Compound & Space group & System & Method & Remark & Result \\
\hline
Zn$_2$Cu$_2$Mg$_3$P$_4$ & P$\bar{3}$m1, no. 164 & - & r2SCAN & without LO-TO splitting & top zone-centre optical mode 324 cm⁻¹ \\
BaTaO2N & P4/mmm & holes & HSE06+SOC & - & maximum PF/τ at room temperature 33 ×10¹⁰ W/(m K² s); maximum PF/τ at 600 K 99 ×10¹⁰ W/(m K² s); maximum PF/τ at 900 K 160 ×10¹⁰ W/(m K² s) \\
Ti$_2$ThO$_6$ & C2/c, no. 15 & - & r2SCAN & - & computed E$_g$^dir 3.79 eV; computed fundamental gap including spin–orbit effects 3.64 eV \\
SnCa$_5$Te$_6$ & C2/m, no. 12 & T/K = 300 & r2SCAN+rVV10 & - & lattice contribution to the thermal conductivity parallel to a 4.5 W m⁻¹ K⁻¹; lattice thermal conductivity along the b axis 4.1 W m⁻¹ K⁻¹; phonon thermal conductivity parallel to c 4.5 W m⁻¹ K⁻¹ \\
AuLaBaTeSe$_2$ & Cmcm, no. 63 & - & r2SCAN+SOC & - & S$_{undoped}$(900 K) 0 μV K⁻¹ \\
TeSe$_2$O$_6$ & R3, no. 146 & - & r2SCAN+rVV10 & - & E$_f$ -0.77 eV atom⁻¹ \\
NiTi$_3$V$_2$P$_6$O$_{24}$ & R3, no. 146 & - & r2SCAN+U & - & phonon contribution to the Helmholtz free energy (T = 50 K) 92 meV/atom; phonon contribution to the Helmholtz free energy (T = 100 K) 91 meV/atom; phonon contribution to the Helmholtz free energy (T = 200 K) 85 meV/atom; phonon contribution to the Helmholtz free energy (T = 298 K) 72 meV/atom; phonon contribution to the Helmholtz free energy (T = 600 K) 2 meV/atom; phonon contribution to the Helmholtz free energy (T = 1000 K) -142 meV/atom \\
RbClO3 & R3m & - & r2SCAN & - & square root of the per-axis mean-square displacement (MSD) of Rb at 0 K 0.055 Å; square root of the per-axis mean-square displacement (MSD) of Cl at 0 K 0.053 Å; square root of the per-axis mean-square displacement (MSD) of O at 0 K 0.078 Å \\